DFT results

r²SCAN+rVV10 run on K2Sc4S5 in P-3m1 finished: bulk modulus B_0 = 45 GPa
HSE06 run on Tl2WO4 in No. 5 finished: theoretical min. direct gap = 4.51 eV, theoretical energy gap including spin-orbit interaction = 4.07 eV
r²SCAN+rVV10 run on PbSc2Se4 in Pnma finished: G = 32 GPa, E = 83 GPa
r²SCAN+rVV10 run on CsPt2In3 in No. 129 finished: G = 18 GPa, E = 46 GPa
DD-RSH-CAM run on B10O9N4 in No. 174 finished: theoretical band-gap energy = 8.11 eV
r²SCAN+rVV10 run on Zr8C2N in No. 12 finished: theoretical band-gap energy = 0.00 eV
r²SCAN run on PbGe51(1-10) surface in No. 1 finished: γ_surf = 1.02 J/m²
r²SCAN run on Lu3TaO7 in No. 14 finished: bulk modulus B_0 = 167 GPa
r²SCAN run on MnIr3PtGa3 in No. 141 finished: bulk modulus B_0 = 227 GPa
r²SCAN run on Al38VN39 in No. 157, Va_N^{0}, N-rich finished: E_form = 4.67 eV
PBEsol run on SrTa4C4 in No. 87 finished: ΔE_f = -0.42 eV per atom
r²SCAN run on KNa2CuGe3Si in No. 31, v_Cu^{0}, Cu-rich finished: E_form = 1.09 eV
r²SCAN run on PrMgNi4 in No. 216 finished: cell volume per atom = 14.7 A^3/atom
r²SCAN run on SrCu3Al2 in No. 62 finished: G = 41 GPa, E = 104 GPa
HSE06 run on Mg5Zn2As2Te4 in P-3m1 finished: theoretical min. direct gap = 1.65 eV
HSE06 run on AgZn3GaS5 in P1 finished: theoretical min. direct gap = 2.86 eV, theoretical energy gap including spin-orbit interaction = 2.85 eV
r²SCAN run on HfZrFe2Ru2Si2(100) surface in No. 115, no spin (remark: may be polar) finished: γ_surf = 2.35 J/m²
r²SCAN+rVV10 run on CsRh4Ge3(001) surface in No. 129 finished: γ_surf = 0.48 J/m²
r²SCAN run on NiAl6TiO12 in No. 2 finished: magnetic moment = 0.00 Bohr magnetons per atom
r²SCAN run on ThRu2P2(10-11) surface in No. 154 finished: workfunction = 4.38 eV
r²SCAN, against HSE06's band edges run on HgZn4Te5 in No. 82, H_i finished: donor transition level below the conduction band minimum = 0.61 eV, acceptor level above the VBM = 1.09 eV, ionization energy of the deepest defect level, measured from the nearer band edge = 0.61 eV, formation energy of H_i⁺ at the VBM = 1.04 eV
HSE06 run on Na2Ba3Sr3Ca2B6N12 in No. 2 finished: cell volume per atom = 15.9 A^3/atom
the study of doping limits (r²SCAN+rVV10, against HSE06's band edges) run on Li3Ba2AgTe4 in No. 164 finished: p-type Fermi level limit above E_v = 0.43 eV, E_C − E_F at the n-type doping limit = 1.15 eV
band alignment in G0W0 (on r²SCAN's bands) run on Ta4Mo2Re2O23 in R32, (0001) surface (remark: the crystal distorts in a learned potential) finished: G₀W₀ ionisation potential (IP) = 9.40 eV, depth of the G0W0 conduction band minimum below the vacuum level at the most stable surface = 7.10 eV